First-principles data

ScMg2Rh3 (space group P-3m1) by r²SCAN => bulk modulus 136 GPa
CoSc$_7$Cl$_{12}$ (space group R$\bar{3}$) by r2SCAN+rVV10 => bulk modulus 31 GPa
Er$_2$SnC (space group P6$_3$/mmc) by r²SCAN => bulk modulus 90 GPa
Nd$_3$Mg$_4$In$_4$ (space group Immm) by r2SCAN+rVV10 => bulk modulus 55 GPa
NbPtSi (space group Pnma) by r²SCAN => bulk modulus 231 GPa
Y4Pd3Ga (space group Pmm2) by r²SCAN => bulk modulus 83 GPa
tetragonal AgInS$_2$ by r²SCAN => bulk modulus 59 GPa [measured: bulk modulus 54.1 GPa (chalcopyrite)]
Hf$_2$TaMn$_3$ (space group P$\bar{3}$m1) by GGA-PBEsol => bulk modulus 203 GPa
GeSe$_2$ (space group P4$_2$/nmc) by r2SCAN+rVV10 => bulk modulus 32 GPa
SrMo2O4(AsO4)2 (space group P21/c) by r2SCAN+rVV10 => bulk modulus 62 GPa
Ti$_2$Pd$_3$ (space group Cmcm) by GGA-PBEsol => bulk modulus 177 GPa
Zr$_4$Ni$_2$N (space group Fd$\bar{3}$m) by r²SCAN => bulk modulus 155 GPa